## Mg2 Nb1 O6 Y1 (R3)
SevenNet-0 (machine-learned potential) results
compression modulus: 137 GPa

## As1 P3 Sn4 Sr4 (Cm)
GGA-PBEsol results
formation energy per atom: -0.65 eV atom⁻¹

## Au4 Ba2 Ga4 Hf1 Zr1 (Imm2)
SevenNet-l3i5 (machine-learned potential) results
transverse sound velocity vt of the polycrystalline aggregate: 1.388 km s⁻¹
θD^el: 161.8 K

## In1 K1 O2 (P6₃/mmc), (11-20) in-plane biaxial strain of +2%
N12 results
remark: without LO-TO splitting
ω_max(Γ): 493 cm^-1

## Al1 N4 Sc2 Y1 (R-3m), (10-10) in-plane biaxial strain of +0.8%
PET-OMat-S (machine-learned potential) results
mean atomic volume: 11.7 A^3/atom

## AlCoRhNi (Pmmm)
HISS results
remark: doubtful: it relaxed to a cell whose proportions differ from the given one's by over 8%
net spin moment: 0.72 Bohr magnetons per atom

## Ba1 Ga1 Sr1 (F-43m)
HSE results
lowest zone-center optical phonon frequency (negative if imaginary): 93.43 cm^-1

## Mg1 O6 Te1 Zr1 (P312), (11-20) in-plane biaxial strain of +2%
TM results
calculated minimum direct band gap: 2.478 eV

## Mg5 Pb1 Se6 (C2/m)
r²SCAN results
average of the 6 shortest interatomic distances from the Mg site: 2.780 Å

## cadmium germanium phosphide chalcopyrite
GGA-PBEsol results
lowest zone-center optical phonon frequency (negative if imaginary): 60.11 cm^-1

## Hf1 S2 Se2 Zr1 (Cm), under uniaxial strain of +3% in the [010] direction
optB88-vdW results
lowest zone-center optical phonon frequency (negative if imaginary): 60.21 cm^-1

## MgLaAg2 (R-3m)
PET-OMAD-S (machine-learned potential) results
formation energy per atom: -0.22 eV atom⁻¹